Simulation summary

Task: estimate the PBEsol result for the (11-20) surface of hexagonal ZrNbAlC in P-6m2 (4.8 Å film).
Answer: work function 3.58 eV

Task: estimate the PBEsol result for a (110) film of EuIn4 (about 9 Å thick, with Mg for the outermost In).
Answer: net spin moment 1.42 μB per atom

Q: What does HSE06 give for α-EuB<sub>3</sub>O<sub>6</sub>?
A: The largest local magnetic moment (spin contribution) is 5.963 μB.

Q: What does r2SCAN give for cubic MgScIrNi in F-43m?
A: The DOS within ~0.4 eV of E<sub>F</sub> is 0.406 states/eV per atom.

Q: What does r2SCAN give for the point defect Zn<sub>Ag</sub> (site 3 of 3) in trigonal PdNi<sub>2</sub>Ag<sub>3</sub>In<sub>9</sub> in P3m1 (1 in 9)?
A: The DOS within ~0.4 eV of E<sub>F</sub> is 0.301 states/eV per atom.

Q: What does r2SCAN give for the point defect S<sub>Se</sub> in trigonal Ge<sub>3</sub>SeTe<sub>2</sub> in P3m1 (1 in 4)?
A: The cell parameter a is 4.090 Å, the c is 10.90 Å, the mean dopant–neighbour distance over the 6 closest atoms is 2.898 Å and the volume change per atom is -0.825 %.

Q: What does r2SCAN+rVV10 give for rhombohedral Ni<sub>2</sub>CuAl<sub>5</sub> in R3m?
A: The ΔE<sub>f</sub> is -0.15 eV atom⁻¹.

Q: What does HISS give for monoclinic ZrTi<sub>2</sub>Sn<sub>2</sub>Se<sub>10</sub> in C2/m?
A: The theoretical energy gap is 1.00 eV.

Q: What does HISS give for the (11-20) surface of trigonal Nb<sub>2</sub>CN in P3m1 (6.2 Å film)?
A: The DOS within ~0.2 eV of E<sub>F</sub> is 0.344 states/eV per atom.

Task: estimate the PET-OMat-S (machine-learned potential) result for hexagonal Ca<sub>3</sub>ZnAl<sub>3</sub>Sn<sub>2</sub> in P-62m.
Answer: G<sub>Hill</sub> 29.69 GPa, Young's modulus E in the Hill approximation 73.60 GPa, elastic constant C<sub>11</sub> 79.54 GPa, elastic constant C<sub>12</sub> 28.88 GPa, elastic constant C<sub>13</sub> 32.43 GPa and elastic constant C<sub>33</sub> 77.27 GPa

Task: estimate the LDA result for the point defect F<sub>B</sub> in hexagonal magnesium diboride (1 in 48) (remark: doubtful: it includes the strain energy of another functional's geometry).
Answer: ΔE<sub>sub</sub> -1.57 eV

Task: estimate the r2SCAN+SOC result for LuRhSn in P31m.
Answer: DOS within ~0.4 eV of E<sub>F</sub> 0.520 states/eV per atom

Task: estimate the r2SCAN result for TaMoRuCo2Rh3 in Pm.
Answer: mean atomic volume 13.4 A^3/atom

Q: What does r2SCANh give for monoclinic Cs<sub>2</sub>BaThS<sub>4</sub> in P2/m?
A: The theoretical largest E<sub>g</sub> near the Fermi energy is 3.086 eV and the theoretical E<sub>gap</sub> (HOMO-LUMO) is 3.086 eV.

Q: What does r2SCAN give for tetragonal PtCu<sub>6</sub>Zn in P4/mmm?
A: The DOS within ~0.4 eV of E<sub>F</sub> is 0.279 states/eV per atom.

Q: What does PBEsol+SOC give for cubic K<sub>2</sub>LiAlH<sub>6</sub> in Fm-3m?
A: The theoretical largest E<sub>g</sub> near the Fermi energy is 2.314 eV and the theoretical E<sub>gap</sub> (HOMO-LUMO) is 2.314 eV.

Q: What does GAM give for the point defect Fe<sub>Zn</sub> in orthorhombic Zn<sub>2</sub>InPN<sub>4</sub> in Pmn2<sub>1</sub> (1 in 8)?
A: The theoretical E<sub>gap</sub> (HOMO-LUMO) is 0.000 eV.

Task: estimate the r2SCAN result for P substituting for S (site 2 of 6) in Mo3SnS6Se2 in P3m1 (1 in 18).
Answer: DOS within ~0.4 eV of E<sub>F</sub> 0.113 states/eV per atom

Q: What does PBEsol give for the point defect Ag<sub>Sn</sub><sup>0</sup> (site 1 of 2) in orthorhombic RuAgSn<sub>4</sub> in Fmmm (24-atom cell)?
A: The DOS within ~0.4 eV of E<sub>F</sub> is 0.452 states/eV per atom.

Task: estimate the HSE06 result for the point defect Sn<sub>Pb</sub> (site 4 of 4) in orthorhombic Pb<sub>8</sub>S<sub>7</sub>Se in Cmmm (12.5% Sn).
Answer: cell parameter a 8.455 Å, b-axis length 23.91 Å, c 4.226 Å, mean dopant–neighbour distance over the 6 closest atoms 2.949 Å and volume change per atom -0.859 %

Q: What does HSE06 give for the (100) surface of monoclinic Sc<sub>4</sub>GeO<sub>8</sub> in C2/m (5.0 Å film)?
A: The theoretical smallest direct gap is 4.469 eV.

Q: What does HSE03 give for the (001) surface of orthorhombic TiTaB<sub>3</sub> in Cmcm (7.7 Å film) (remark: doubtful: it includes the strain energy of another functional's geometry)?
A: The specific surface energy is 3.99 J/m^2.

Task: estimate the HSE06 result for the (110) surface of monoclinic SbAs<sub>2</sub>Se<sub>6</sub> in C2/c (15.8 Å film) (remark: doubtful: it includes the strain energy of another functional's geometry).
Answer: specific surface energy -0.03 J/m^2

Q: What does SG4 give for the point defect Ta<sub>i</sub><sup>0</sup> in cubic TaRu<sub>3</sub>B in Pm-3m (40-atom cell)?
A: The DOS within ~0.4 eV of E<sub>F</sub> is 0.394 states/eV per atom.

Q: What does HSE06 give for tetragonal HfPtPd<sub>2</sub> in I4/mmm?
A: The DOS within ~0.2 eV of E<sub>F</sub> is 0.280 states/eV per atom and the Fermi velocity averaged over the Fermi surface is 6.758 10⁵ m/s.

Q: What does BEEF-vdW give for cubic Zr<sub>12</sub>Ag<sub>2</sub>ZnGa in Fm-3?
A: The ΔE<sub>f</sub> is -0.10 eV atom⁻¹.

Task: estimate the r2SCAN result for L10 FeNi in P4/mmm.
Answer: net spin moment 1.71 μB per atom
Measurements on Fe0.5Ni0.5 (alloy, Fm-3m) find a saturation moment per atom of 1.56 μB (single crystal, 300 K, disordered, volume magnetization).

Q: What does HSE06 give for the point defect Ni<sub>Au</sub> in tetragonal Mg<sub>2</sub>AuSn in P4/mmm (1 in 8)?
A: The ΔE<sub>sub</sub> is 0.91 eV.

Q: What does r2SCAN give for the (001) surface of ScRu4Sn6 in I-42m (9.8 Å film)?
A: The nearest-neighbor distance averaged over all atoms is 2.656 Å, the film thickness (nucleus to nucleus) is 8.919 Å and the minimum nearest-neighbour distance is 2.561 Å.

Q: What does r2SCAN+rVV10 give for the point defect Fe<sub>Ge</sub> in alpha-germanium telluride in R3m (6.25% Fe)?
A: The total spin moment per cell is 4 μB and the largest local magnetic moment (spin contribution) is 3.414 μB.

Task: estimate the PBEsol result for the (110) surface of Ti4Nb4Ir in I4/mmm (13.6 Å film).
Answer: work function 4.79 eV

Task: estimate the r2SCANh result for rhombohedral BiAlO<sub>3</sub> in R3c.
Answer: theoretical largest E<sub>g</sub> near the Fermi energy 4.030 eV and theoretical E<sub>gap</sub> (HOMO-LUMO) 4.030 eV